Au3NbSeTe3 (space group R3m) by optB88-vdW → volume 30.6 Å³/atom
Ta5Rh (space group P4/mmm), -1% biaxial strain in the (001) plane by HSE → mean density of states in a window of roughly ±0.2 eV centred on EF 0.614 states/eV per atom, E_strain 3.020 meV atom⁻¹, mean biaxial stress (tension positive) -2.962 GPa
fluorite-type PtSn2, -1% biaxial strain in the (111) plane by PET-OMAD-S (machine-learned potential) → E_strain 0.877 meV atom⁻¹, mean biaxial stress (tension positive) -0.606 GPa
Ga2Al3P3Sb2 (space group R3m) by SevenNet-l3i5 (machine-learned potential) (remark: without LO-TO splitting) → highest Γ-point phonon frequency 392 cm^-1
ZrTiAs (space group I4/mmm), at 5 GPa by r²SCAN → unit-cell edge length a 3.736 angstrom, length of lattice vector c 14.73 angstrom, mass per unit volume 6.915 g/cm3, avg. NN distance rNN 2.684 angstrom, minimum first-shell coordination distance d_min of As 2.667 angstrom, maximum distance from As to its first-shell neighbors 2.819 angstrom [experimental value: ZrTiAs (La2Sb type, I4/mmm) at ambient pressure: a = 3.793, c = 14.802 Å]
InGa4Sb3Te3 (space group Pmm2) by HSE (remark: doubtful: it includes the strain energy of another functional's geometry) → ΔE_mix vs. Pmm2 Ga5Sb3Te3 and Pmm2 In5Sb3Te3 11.16 meV atom⁻¹
Si4C3Ge (space group I-42m), +0.8% uniaxial strain along [001] by PET-OMAD-S (machine-learned potential) → volume 12.5 Å³/atom
Co2AlGe2 (space group P-3m1) by GGA-PBEsol → bulk modulus B0 157 GPa
Mg2ZnCdHf2O8 (space group Imm2), on the lattice of Mg2ZnCdPt2O8 by optB86b-vdW → computed Eg^dir 3.293 eV
ordered AlAs0.625Sb0.375 (space group R3m) by GGA-PBEsol → lowest optical phonon frequency at Γ (imaginary shown as negative) 30.11 cm^-1, orientation-averaged phonon thermal conductivity at room temperature 24.58 W/(m·K), lattice contribution to the thermal conductivity normal to the c axis at room temperature 29.37 W/(m·K), lattice thermal conductivity κL along c at room temperature 15.00 W/(m·K), κl,avg (300 K, no isotope scattering) 24.78 W/(m·K)
Ta3NbRh4In2 (space group Amm2), -0.8% biaxial strain in the (010) plane by r²SCAN → volume 16.8 Å³/atom
Sr2MgAg (space group R3m) by GGA-PBEsol → elastic-constant Debye temperature TD 149.4 K
HfIr2Ga (space group I4/mmm) by PET-OMat-S (machine-learned potential) → elastic constant C44 88.83 GPa, Poisson's ratio from the Hill-averaged bulk and shear moduli 0.333, polycrystalline longitudinal elastic wave velocity vl 4.396 km/s, vt (polycrystal) 2.199 km/s, elastic-constant Debye temperature TD 292.3 K
TlCdRhF6 (space group P312) by PET-MAD-S 1.6 (machine-learned potential) → lowest optical phonon frequency at Γ (imaginary shown as negative) 48.80 cm^-1
YPb2SbO6 (space group C2/m), +1.5% shear strain between [001] and [010] by DFT-LDA → E_strain 0.593 meV atom⁻¹, shearing stress (τ) 0.898 GPa
Ba2CdSb2 (space group Cmc21) by GGA-PBEsol → ΔEf -0.89 eV per atom